First-principles data

* trigonal Hg2O (mercurous oxide) (P-3m1, No. 164): r2SCAN+rVV10 solar-weighted absorptance of a planar surface 54 %, localized surface plasmon resonance quality factor −ε_1/ε_2 at 633 nm 0.00, optical reflectance for 633 nm light 40 %, visible light transmission (VLT) at 10 nm film thickness 32 %, 633 nm reflectivity contrast between light polarizations 3 points, ratio of the second-largest to the largest principal plasma energy 1
* cubic Laves phase Ir2Lu: r²SCAN solar-weighted absorptance of a planar surface 34 %, localized surface plasmon resonance quality factor −ε_1/ε_2 at 633 nm 0.05, optical reflectance for 633 nm light 65 %, visible light transmission (VLT) at 10 nm film thickness 12 %, 633 nm reflectivity contrast between light polarizations 0 points, ratio of the second-largest to the largest principal plasma energy 1
* BaZn13 (Fm-3c): r²SCAN solar-weighted absorptance of a planar surface 32 %, localized surface plasmon resonance quality factor −ε_1/ε_2 at 555 nm 0.31, optical reflectance for 555 nm light 67 %, visible light transmission (VLT) at 10 nm film thickness 11 %, 555 nm reflectivity contrast between light polarizations 0 points, ratio of the second-largest to the largest principal plasma energy 1
* L10 HgPd: r²SCAN solar-weighted absorptance of a planar surface 37 %, localized surface plasmon resonance quality factor −ε_1/ε_2 at 800 nm 0.69, optical reflectance for 800 nm light 66 %, visible light transmission (VLT) at 10 nm film thickness 32 %
* orthorhombic ReY3B7 (Cmcm, No. 63): r2SCAN+rVV10 solar-weighted absorptance of a planar surface 57 %, localized surface plasmon resonance quality factor −ε_1/ε_2 at 633 nm 0.00, optical reflectance for 633 nm light 41 %, visible light transmission (VLT) at 10 nm film thickness 33 %, 633 nm reflectivity contrast between light polarizations 6 points, ratio of the second-largest to the largest principal plasma energy 0.70
* orthorhombic RhMoB (Pnma, No. 62): r²SCAN solar-weighted absorptance of a planar surface 39 %, localized surface plasmon resonance quality factor −ε_1/ε_2 at 250 nm 0.14, optical reflectance for 250 nm light 49 %, visible light transmission (VLT) at 10 nm film thickness 11 %, 250 nm reflectivity contrast between light polarizations 9 points, ratio of the second-largest to the largest principal plasma energy 0.99
* Y6B7F6 (C2/m): r2SCAN+rVV10 solar-weighted absorptance of a planar surface 64 %, localized surface plasmon resonance quality factor −ε_1/ε_2 at 633 nm 0.00, optical reflectance for 633 nm light 37 %, visible light transmission (VLT) at 10 nm film thickness 50 %, 633 nm reflectivity contrast between light polarizations 27 points, ratio of the second-largest to the largest principal plasma energy 0.69
* orthorhombic Zn2Au5Rb2Cs (Amm2, No. 38): r²SCAN solar-weighted absorptance of a planar surface 49 %, localized surface plasmon resonance quality factor −ε_1/ε_2 at 555 nm 0.00, optical reflectance for 555 nm light 43 %, visible light transmission (VLT) at 10 nm film thickness 36 %, 555 nm reflectivity contrast between light polarizations 7 points
* hexagonal WVP2 (P63/mmc, No. 194), wavelength: 633, thickness: 10: GGA-PBEsol solar-weighted absorptance of a planar surface 46 %, daylight transmission through a film of thickness 10 nm 27 %, spectral width of the hyperbolic region 0.00 eV
* PdPtAl2 (Fm-3m): r²SCAN solar-weighted absorptance of a planar surface 26 %, localized surface plasmon resonance quality factor −ε_1/ε_2 at 800 nm 7.80, optical reflectance for 800 nm light 95 %, visible light transmission (VLT) at 10 nm film thickness 68 %, 800 nm reflectivity contrast between light polarizations 0 points, ratio of the second-largest to the largest principal plasma energy 1
* orthorhombic Ru2YSiC (Cmcm, No. 63): r²SCAN solar-weighted absorptance of a planar surface 47 %, localized surface plasmon resonance quality factor −ε_1/ε_2 at 532 nm 0.00, optical reflectance for 532 nm light 49 %, visible light transmission (VLT) at 10 nm film thickness 25 %, 532 nm reflectivity contrast between light polarizations 8 points, ratio of the second-largest to the largest principal plasma energy 0.87
* cubic PtCaSr3 (Pm-3m, No. 221): r²SCAN solar-weighted absorptance of a planar surface 38 %, localized surface plasmon resonance quality factor −ε_1/ε_2 at 633 nm 1.41, optical reflectance for 633 nm light 70 %, visible light transmission (VLT) at 10 nm film thickness 63 %, 633 nm reflectivity contrast between light polarizations 0 points, ratio of the second-largest to the largest principal plasma energy 1
* tetragonal Pd2Ni4Sc2B (P4/mmm, No. 123): r²SCAN solar-weighted absorptance of a planar surface 41 %, localized surface plasmon resonance quality factor −ε_1/ε_2 at 633 nm 0.01, optical reflectance for 633 nm light 59 %, visible light transmission (VLT) at 10 nm film thickness 19 %
* orthorhombic AlY (Cmcm, No. 63): r²SCAN solar-weighted absorptance of a planar surface 47 %, localized surface plasmon resonance quality factor −ε_1/ε_2 at 633 nm 0.09, optical reflectance for 633 nm light 52 %, visible light transmission (VLT) at 10 nm film thickness 36 %, 633 nm reflectivity contrast between light polarizations 4 points, average interband ε_2 from 800 to 2500 nm 22.8
* LuMg2Ni (Cmcm): r²SCAN solar-weighted absorptance of a planar surface 28 %, localized surface plasmon resonance quality factor −ε_1/ε_2 at 633 nm 0.79, optical reflectance for 633 nm light 71 %, visible light transmission (VLT) at 10 nm film thickness 24 %, 633 nm reflectivity contrast between light polarizations 11 points, average interband ε_2 from 800 to 2500 nm 51.5
* orthorhombic Zr2KTe6 (Immm, No. 71): r2SCAN+rVV10 solar-weighted absorptance of a planar surface 59 %, localized surface plasmon resonance quality factor −ε_1/ε_2 at 633 nm 0.00, optical reflectance for 633 nm light 33 %
* A15 Ti3Hg (Pm-3n): r²SCAN solar-weighted absorptance of a planar surface 35 %, localized surface plasmon resonance quality factor −ε_1/ε_2 at 633 nm 0.43, optical reflectance for 633 nm light 64 %, visible light transmission (VLT) at 10 nm film thickness 26 %, 633 nm reflectivity contrast between light polarizations 0 points, average interband ε_2 from 800 to 2500 nm 63.2
* Cs2Hg3PbBi4 (P-4m2): r²SCAN solar-weighted absorptance of a planar surface 52 %, localized surface plasmon resonance quality factor −ε_1/ε_2 at 633 nm 0.00, optical reflectance for 633 nm light 43 %, visible light transmission (VLT) at 10 nm film thickness 33 %, 633 nm reflectivity contrast between light polarizations 1 points, ratio of the second-largest to the largest principal plasma energy 0.89
* tetragonal Ga3CuBa (I4mm, No. 107): r²SCAN solar-weighted absorptance of a planar surface 38 %, localized surface plasmon resonance quality factor −ε_1/ε_2 at 633 nm 0.67, optical reflectance for 633 nm light 60 %, visible light transmission (VLT) at 10 nm film thickness 31 %
* monoclinic ZrSc2S4 (C2/m, No. 12): r²SCAN solar-weighted absorptance of a planar surface 57 %, localized surface plasmon resonance quality factor −ε_1/ε_2 at 633 nm 0.00, optical reflectance for 633 nm light 20 %, visible light transmission (VLT) at 10 nm film thickness 80 %, 633 nm reflectivity contrast between light polarizations 34 points, average interband ε_2 from 800 to 2500 nm 5.9
* tetragonal Sn2CuLi2 (I41/amd, No. 141): r²SCAN solar-weighted absorptance of a planar surface 43 %, localized surface plasmon resonance quality factor −ε_1/ε_2 at 633 nm 0.00, optical reflectance for 633 nm light 27 %, visible light transmission (VLT) at 10 nm film thickness 43 %, 633 nm reflectivity contrast between light polarizations 4 points, ratio of the second-largest to the largest principal plasma energy 1
* orthorhombic Au2NiCa (Cmcm, No. 63): r²SCAN solar-weighted absorptance of a planar surface 42 %, localized surface plasmon resonance quality factor −ε_1/ε_2 at 633 nm 0.17, optical reflectance for 633 nm light 56 %, visible light transmission (VLT) at 10 nm film thickness 27 %, 633 nm reflectivity contrast between light polarizations 12 points, ratio of the second-largest to the largest principal plasma energy 0.86
* hexagonal PtSr (P63/mmc, No. 194): r²SCAN solar-weighted absorptance of a planar surface 56 %, localized surface plasmon resonance quality factor −ε_1/ε_2 at 633 nm 0.00, optical reflectance for 633 nm light 34 %, visible light transmission (VLT) at 10 nm film thickness 60 %
* monoclinic Lu2C2Te (C2/m, No. 12): r2SCAN+rVV10 solar-weighted absorptance of a planar surface 57 %, localized surface plasmon resonance quality factor −ε_1/ε_2 at 633 nm 0.00, optical reflectance for 633 nm light 36 %